GGA-PBEsol predicts that Nb_4 on clean distorted-cubic TaN(100) (no reaction with the surface) (remark: the same calculation in r2SCAN+rVV10 missed its lab check; rests on an intact structure that is metastable against reacting with the surface; a soft, vacancy-free slab, unlike the real crystal) has an E_upright/heaped − E_flat of 3.09 eV.
GGA-PBEsol predicts that Nb_5 adsorbed on pristine rutile TiO2(110) (no reaction with the surface) (remark: the same calculation in r2SCAN+rVV10 missed its lab check; rests on an intact structure that is metastable against reacting with the surface; depends on the slab's thickness) has an E_upright/heaped − E_flat of -0.99 eV.
GGA-PBEsol gives Sn5 cluster on Rh(111) (no reaction with the surface) (remark: the same calculation in r2SCAN+rVV10 missed its lab check) an E_upright/heaped − E_flat of 1.78 eV.
r2SCAN+rVV10 predicts that a 6-atom Ru cluster on monolayer MoTe2 (unreacted with the surface) (remark: this method missed its lab check; rests on an intact structure that is metastable against reacting with the surface; its magnetic state differs between methods; the flat form isn't level) has an E_upright/heaped − E_flat of -1.32 eV.
GGA-PBEsol predicts that a 4-atom In cluster on CH3-terminated Si(111), with one CH3 per top-layer Si atom (no reaction with the surface) (remark: the same calculation in r2SCAN+rVV10 missed its lab check) has an E_upright/heaped − E_flat of 0.03 eV.
r2SCAN+rVV10 predicts that Sb3 cluster adsorbed on clean GaAs(110) (no reaction with the surface) (remark: this method missed its lab check) has an E_upright/heaped − E_flat of 0.71 eV.
r2SCAN+rVV10 gives a 3-atom Mn cluster on β-Si3N4(10-10) with 4.5 NH2 and 4.5 NH per nm² (unreacted with the surface) (remark: this method missed its lab check; may include a change of the surface itself; its magnetic state differs between methods) an E_upright/heaped − E_flat of -0.03 eV.
r2SCAN+rVV10 predicts that Ti_4 cluster on monolayer MoSe2 (no reaction with the surface) (remark: this method missed its lab check; rests on an intact structure that is metastable against reacting with the surface) has an E_upright/heaped − E_flat of -0.24 eV.
GGA-PBEsol predicts that a supported Au2 cluster on low-cristobalite SiO2(101) covered with OSiMe3 at 2.4 groups/nm² and OH at 2.4 groups/nm² (no reaction with the surface) (remark: the same calculation in r2SCAN+rVV10 missed its lab check; may include a change of the surface itself; an atom lies within the surface) has an E_upright/heaped − E_flat of 0.56 eV.
r2SCAN+rVV10 gives Pd6 cluster on freestanding monolayer MoS2 with one in 16 top S atoms missing (no reaction with the surface) (remark: this method missed its lab check; the flat form isn't level) an E_upright/heaped − E_flat of -0.81 eV.
RPBE predicts that Nb4 cluster on Co(0001) (no reaction with the surface) (remark: the same calculation in r2SCAN+rVV10 missed its lab check) has an E_upright/heaped − E_flat of 0.51 eV.
r2SCAN+rVV10 predicts that Zn4 cluster adsorbed on clean TiN(100) (no reaction with the surface) (remark: this method missed its lab check) has an E_upright/heaped − E_flat of 0.49 eV.